r2SCAN on r2SCAN+rVV10 geometries run on am-HfO2 with a surface OH concentration of 6.7 per nm², surface Hf atom (bonded to 6 O, and to O of the adsorbate; 3.3 Å below the adsorbate-free surface's top heavy atom) beside intact adsorbed EtOH, 0.84 nm⁻² coverage (remark: one small patch, and a learned potential made the glass) finished: Hf Bader charge (ground state) = 2.63 e, Bader charge of Hf with the core hole (hole charge included) = 2.78 e